* Mg2Cu3SbO6 (R-3c): MACE-MPA-0+D3(BJ) (machine-learned potential) formation energy -1.67 eV/atom
* Ba-Zn-Ga compound BaZnGa2 (Cmcm): PBEsol formation energy -0.32 eV/atom
* rubidium lithium rhodium fluoride Rb2LiRhF6 (Fm-3m): PET-MAD-S 1.6+D3(BJ) (machine-learned potential) formation energy -2.71 eV/atom
* SrScAgTe3 (Cmcm): HSE06 (remark: doubtful: it includes the strain energy of another functional's geometry) formation energy -1.28 eV/atom
* rhenium molybdenum telluride Re2MoTe6 (C2/m): LDA (remark: doubtful: it includes the strain energy of another functional's geometry) formation energy 0.00 eV/atom
* UCuGa (P63/mmc): PBEsol formation energy -0.06 eV/atom
* NaAcPb2S4 (Cmme): r²SCAN formation energy -1.39 eV/atom
* Ti-Cr-Ag compound TiCr2Ag9 (P4/mmm): PBEsol formation energy 0.27 eV/atom
* zinc scandium oxide ZnSc2O (R-3m): HSE06 formation energy -1.61 eV/atom
* ZrPt2S4Te2 (C2/m): LDA (remark: doubtful: it includes the strain energy of another functional's geometry) formation energy -0.64 eV/atom
* Sn3C4 (C2/m): AM05 (remark: doubtful: it includes the strain energy of another functional's geometry) formation energy 0.98 eV/atom
* AuPt2CoGe2 (P-6m2): r²SCAN formation energy 0.15 eV/atom